Simulation summary

Crystal, Space group, Case, Theory, Result
Cd2HgS2Se, P3m1, -, PBE, V/N 27 Å³/atom
ordered Mg₀.₁₂₅Zn₀.₈₇₅O, R3m, -1.5% biaxial strain in the (10-10) plane, PBE, V/N 12 Å³/atom
SnGeSi₂O₈, C2, -, r2SCAN, hole effective mass (harmonic mean over directions) 3.402 m0
ZrW2TaSi8, C222, -, PBE, computed bandgap energy 0.0 eV